Calculated properties

DFT-r2SCAN predicts that Mo6LuSe8 Chevrel phase has a selenium 4p band centre (filled states only, Fermi level at zero) of -3.60 eV.
r2SCAN+rVV10 gives Ac2GeTe (R-3m) a germanium 4p band centre (filled states only, Fermi level at zero) of -0.71 eV, a 5s orbital population per Te atom (occupied states) of 1.6, a tellurium 5s band centre (filled states only, Fermi level at zero) of -11.11 eV, a 5p orbital population per Te atom (occupied states) of 4.5 and a tellurium 5p band centre (filled states only, Fermi level at zero) of -2.90 eV.
r2SCAN+rVV10 gives RhTl2Cl6 (R-3, no. 148) a chlorine 3p band centre (filled states only, Fermi level at zero) of -2.39 eV.
r2SCAN+rVV10 predicts that SnLa4PTe2 (P2/m, no. 10) has a tin 5p band centre (filled states only, Fermi level at zero) of -1.28 eV, a 3p orbital population per P atom (occupied states) of 3.9, a phosphorus 3p band centre (filled states only, Fermi level at zero) of -2.52 eV, a 5s orbital population per Te atom (occupied states) of 1.6, a tellurium 5s band centre (filled states only, Fermi level at zero) of -11.81 eV and a 5p orbital population per Te atom (occupied states) of 4.4.
DFT-r2SCAN gives OsMnEuP2 (I-4m2, no. 119) an osmium 5d band centre (filled states only, Fermi level at zero) of -3.55 eV, a 3p orbital population per P atom (occupied states) of 3.6 and a phosphorus 3p band centre (filled states only, Fermi level at zero) of -4.71 eV.
r2SCAN+rVV10 gives Ag5InTe6 (C2/m) a tellurium 5s band centre (filled states only, Fermi level at zero) of -11.28 eV, a 5p orbital population per Te atom (occupied states) of 4.5 and a tellurium 5p band centre (filled states only, Fermi level at zero) of -2.78 eV.
DFT-r2SCAN gives ScCu2Rb2S4 (C2/m, no. 12) a sulfur 3p band centre (filled states only, Fermi level at zero) of -2.72 eV.
DFT-r2SCAN gives LaTiAs2 (R-3m) an arsenic 4s band centre (filled states only, Fermi level at zero) of -10.87 eV, a 4p orbital population per As atom (occupied states) of 3.8 and an arsenic 4p band centre (filled states only, Fermi level at zero) of -2.96 eV.
r2SCAN+U+rVV10 predicts that Mn3TlBr8 (R-3m, no. 166) has a bromine 4p band centre (filled states only, Fermi level at zero) of -3.16 eV.
r2SCAN+rVV10 predicts that La8As3TeSe4 (R-3m) has a selenium 4p band centre (filled states only, Fermi level at zero) of -4.26 eV.
r2SCAN+rVV10 gives PtTa2Se2S4 (C2/m, no. 12) a sulfur 3p band centre (filled states only, Fermi level at zero) of -3.73 eV.
DFT-r2SCAN gives MnMg2Lu3S8 (R-3m, no. 166) a sulfur 3p band centre (filled states only, Fermi level at zero) of -2.60 eV.
r2SCAN+rVV10 predicts that La6GeAs3S2 (C2/m) has a sulfur 3p band centre (filled states only, Fermi level at zero) of -4.21 eV.
DFT-r2SCAN predicts that orthorhombic copper germanium selenide (Imm2, no. 44) has a selenium 4p band centre (filled states only, Fermi level at zero) of -4.09 eV.
DFT-r2SCAN predicts that Co2EuP2 (I4/mmm, no. 139) has a phosphorus 3p band centre (filled states only, Fermi level at zero) of -4.57 eV.
DFT-r2SCAN gives InIr4La2As3 (P-4m2, no. 115) an arsenic 4p band centre (filled states only, Fermi level at zero) of -4.91 eV.